Computed values

compound & space group & system & theory & remark & result \\
\hline
orthorhombic Ba$_2$BiNbO$_6$ & Pmm2, No. 25 & - & DFT-LDA & doubtful & reciprocal of the direction-averaged inverse hole effective mass 0.976 m_e \\
hexagonal As$_2$Ga$_3$P & P6$_3$mc, No. 186 & - & HSE06@PBE & - & calculated bandgap energy 1.53 eV \\
trigonal AsGa$_6$N$_5$ & P31m, No. 157 & under biaxial strain of +1.6% in the (0001) plane & GGA-PBE & - & reciprocal of the direction-averaged inverse hole effective mass 0.281 m_e; elastic strain energy 6.339 meV/atom; average in-plane stress (tensile positive) 4.689 GPa \\
VTiCN & R3m & -0.5% uniaxial strain along [0001] & DFT-LDA & - & lattice parameter along the a axis 2.929 Å; unit-cell parameter c 14.32 Å; calculated density 5.844 g/cm3; average nearest-neighbor distance 2.056 Å; minimum first-shell coordination distance d$_{min}$ of C 2.035 Å; d$_{max}$ from C to its first coordination shell 2.084 Å \\
orthorhombic N$_6$TiZr$_5$ & Pmmm, No. 47 & - & GGA-PBEsol & - & E$_{form}$ -1.94 eV/atom \\
scheelite-type MoO$_4$Sr & - & +1.5% [001]/[110] shear strain & GGA-PBE & - & calculated bandgap energy 3.72 eV \\
hexagonal N$_8$Si$_3$Zr$_3$ & P-6, No. 174 & - & PET-OMat-S+D3(BJ) (machine-learned potential) & - & bulk modulus B 104 GPa \\
hcp Rb & - & - & MACE-MPA-0 (machine-learned potential) & without LO-TO splitting & ω$_{max}$(Γ) 49 1/cm \\
monoclinic N$_2$OSiZr & Cc, No. 9 & - & GGA-PBE & - & G$_{Hill}$ 47.96 GPa; E$_{VRH}$ 127.7 GPa; ν (Hill average) 0.331; polycrystalline longitudinal sound velocity 7.402 km/s; transverse sound velocity v$_t$ of the polycrystalline aggregate 3.720 km/s; elastic-constant Debye temperature T$_D$ 496.6 K \\
hexagonal Ag$_3$As & P6$_3$cm, No. 185 & under biaxial strain of +1.5% in the (0001) plane & GGA-PBEsol & - & lattice parameter along the a axis 7.874 Å; unit-cell parameter c 8.033 Å; calculated density 9.207 g/cm3; average nearest-neighbor distance 2.683 Å; minimum first-shell coordination distance d$_{min}$ of As 2.658 Å; d$_{max}$ from As to its first coordination shell 3.354 Å \\
Sn4S7Se & R3m & - & PET-OMAD-S+D3(BJ) (machine-learned potential) & - & cell volume per atom 22.1 Å³ per atom \\
TaNbRu5Co & Immm & +3% uniaxial strain along [100] & r²SCAN & - & cell volume per atom 14.3 Å³ per atom \\